DFT results

crystal & case & functional & remark & result \\
\hline
isolated neutral He–Ni diatomic system & ΔE = E_pair − ΣE_atom, lowest electronic state identified & scalar-relativistic ωB97M-V & not checked against measurements & interaction energy (0.6 Å apart) 66.30 eV; interaction energy (0.7 Å apart) 38.56 eV; interaction energy (0.8 Å apart) 22.49 eV; interaction energy (0.9 Å apart) 13.03 eV; interaction energy (1 Å apart) 7.533 eV; interaction energy (1.1 Å apart) 4.418 eV \\
isolated neutral Ne–Rh diatomic system & ΔE = E_pair − ΣE_atom, lowest electronic state identified & scalar-relativistic MP2 & not checked against measurements & interaction energy (0.25 Å apart) 5202.3 eV; interaction energy (0.3 Å apart) 3386.4 eV; interaction energy (0.35 Å apart) 2322.5 eV; interaction energy (0.4 Å apart) 1662.9 eV; interaction energy (0.45 Å apart) 1218.2 eV; interaction energy (0.5 Å apart) 891.1 eV \\
an isolated pair of neutral N and Te atoms & lowest electronic state found, relative to the separate atoms & scalar-relativistic Hartree-Fock & not checked against measurements & interaction energy (1.6 Å apart) 2.390 eV; interaction energy (1.8 Å apart) 0.356 eV \\
an isolated pair of neutral C and P atoms & lowest electronic state found, relative to the separate atoms & scalar-relativistic PBE0 & not checked against measurements & interaction energy (0.07 Å apart) 11623.3 eV; interaction energy (0.1 Å apart) 6894.0 eV; interaction energy (0.125 Å apart) 4846.7 eV; interaction energy (0.15 Å apart) 3587.7 eV; interaction energy (0.2 Å apart) 2182.0 eV; interaction energy (0.25 Å apart) 1431.1 eV \\
an isolated pair of neutral V and Ag atoms & lowest electronic state found, relative to the separate atoms & scalar-relativistic Hartree-Fock & not checked against measurements & interaction energy (0.25 Å apart) 11041.3 eV; interaction energy (0.3 Å apart) 7177.5 eV; interaction energy (0.35 Å apart) 4824.5 eV; interaction energy (0.4 Å apart) 3373.0 eV; interaction energy (0.45 Å apart) 2428.3 eV; interaction energy (0.5 Å apart) 1796.8 eV \\
isolated neutral Be–Os diatomic system & ΔE = E_pair − ΣE_atom, lowest electronic state identified & scalar-relativistic ωB97M-V & not checked against measurements & interaction energy (0.15 Å apart) 8885.5 eV; interaction energy (0.2 Å apart) 4894.2 eV; interaction energy (0.25 Å apart) 2980.5 eV; interaction energy (0.3 Å apart) 1950.3 eV; interaction energy (0.35 Å apart) 1329.4 eV; interaction energy (0.4 Å apart) 928.4 eV \\
isolated neutral Na–Y diatomic system & ΔE = E_pair − ΣE_atom, lowest electronic state identified & scalar-relativistic MP2 & not checked against measurements & interaction energy (1.3 Å apart) 29.10 eV; interaction energy (1.4 Å apart) 20.61 eV; interaction energy (1.5 Å apart) 14.63 eV; interaction energy (1.6 Å apart) 10.46 eV; interaction energy (1.8 Å apart) 5.620 eV; interaction energy (2 Å apart) 3.272 eV \\
isolated neutral Ru–Ir diatomic system & ΔE = E_pair − ΣE_atom, lowest electronic state identified & scalar-relativistic r2SCAN & not checked against measurements & interaction energy (0.9 Å apart) 401.7 eV; interaction energy (1 Å apart) 239.7 eV \\
isolated neutral K–W diatomic system & ΔE = E_pair − ΣE_atom, lowest electronic state identified & scalar-relativistic MP2 & not checked against measurements; lacks spin-orbit coupling, which matters here; less sure, as one determinant describes the pair poorly & interaction energy (2.2 Å apart) 1.315 eV; interaction energy (2.4 Å apart) 0.375 eV; interaction energy (2.6 Å apart) -0.208 eV; interaction energy (2.8 Å apart) -0.529 eV \\
an isolated pair of neutral Nb and I atoms & lowest electronic state found, relative to the separate atoms & scalar-relativistic CCSD(T) & not checked against measurements & interaction energy (0.8 Å apart) 628.7 eV; interaction energy (0.9 Å apart) 400.6 eV; interaction energy (1 Å apart) 265.8 eV; interaction energy (1.1 Å apart) 179.4 eV; interaction energy (1.2 Å apart) 121.6 eV; interaction energy (1.3 Å apart) 83.14 eV \\
isolated neutral V–Cs diatomic system & ΔE = E_pair − ΣE_atom, lowest electronic state identified & scalar-relativistic LDA & not checked against measurements & interaction energy (0.3 Å apart) 7951.1 eV; interaction energy (0.35 Å apart) 5375.6 eV; interaction energy (0.4 Å apart) 3788.9 eV; interaction energy (0.45 Å apart) 2745.7 eV; interaction energy (0.5 Å apart) 1998.6 eV; interaction energy (0.6 Å apart) 1086.6 eV \\
isolated neutral Ca–Sb diatomic system & ΔE = E_pair − ΣE_atom, lowest electronic state identified & scalar-relativistic CCSD(T) & not checked against measurements & interaction energy (0.25 Å apart) 10511.2 eV; interaction energy (0.3 Å apart) 6892.8 eV; interaction energy (0.35 Å apart) 4649.2 eV; interaction energy (0.4 Å apart) 3267.9 eV; interaction energy (0.45 Å apart) 2376.9 eV; interaction energy (0.5 Å apart) 1781.7 eV \\